DFT results

Formula, Symmetry, Case, Method, Surface energy [J/m2]
PdNbSi(010) surface, Pnma, 3.7 Å film, r2SCAN+D3(BJ)-ATM, 2.42